First-principles data

formula  space group  system  theory  remark  result
Au12Cu3Zn  P4/mmm  In substituting for Au (site 3 of 5), 8.33% In  WC  -  density of states N(E) averaged over approximately EF ± 0.4 eV 0.310 states/eV per atom
Ru2Ir2CuAl3  R-3m  (10-10) surface, 3.6 Å film  PBEsol  -  surface energy γ 2.76 J m⁻²
As2 Cs3 Na2 Rb1(11-20) slab  P3m1  film 10.8 angstroms in thickness  WC  -  conduction band minimum below the vacuum level 1.41 eV
Pt2 Rb1 Se3  R-3m  selenium-site sulfur (S_Se), 1 out of 12  PET-MAD-S 1.6 (machine-learned potential)  -  ΔE_sub -0.13 eV
Mn3AuN  Pm-3m  C substituting for N, 1 in 8  r²SCAN+rVV10  not the ground state  density of states N(E) averaged over approximately EF ± 0.4 eV 0.284 states/eV per atom; spin polarization near EF -6.81 %; total spin moment ms of the cell 86.91 μB; largest local spin magnetic moment μ_spin 3.440 μB
ilmenite-type ZnGeO3(10-11) slab  -  film 4.1 angstroms in thickness  r²SCAN+D3(BJ)  -  surface energy γ 1.10 J m⁻²
As3 Sc10 Se3  P31m  -  SCAN+rVV10  -  density of states N(E) averaged over approximately EF ± 0.4 eV 0.662 states/eV per atom
F1 Mo1 O4 Sc1(110) slab  C2/m  film 10.5 angstroms in thickness  r2SCAN  -  surface energy γ 0.59 J m⁻²
Al8 Ni1 Y2  P4/mmm  neutral antisite nickel on the aluminum sublattice (Ni_Al) (site 3 of 3), 33-atom supercell  BEEF-vdW  -  density of states N(E) averaged over approximately EF ± 0.4 eV 0.328 states/eV per atom
Au1 Ba1 Ge2 In1  I4mm  germanium-site gallium (Ga_Ge), 1 out of 10  HSE06  -  density of states N(E) averaged over approximately EF ± 0.4 eV 0.325 states/eV per atom
Ag2 Se2 Sn1 Te1  Cm  tellurium-site bismuth (Bi_Te), 1 out of 6  r2SCAN  -  a-axis lattice constant 7.599 Å; b 12.86 Å; unit-cell parameter c 7.309 Å; avg. dopant–NN distance (4 neighbors) 2.877 Å; relative change in mean atomic volume -0.055 %
Pt1 Sn1 Ti6  Pm-3  neutral platinum monovacancy (V_Pt), 32-atom simulation cell, with respect to the elemental phases  PBEsol  -  defect formation enthalpy ΔHf 5.46 eV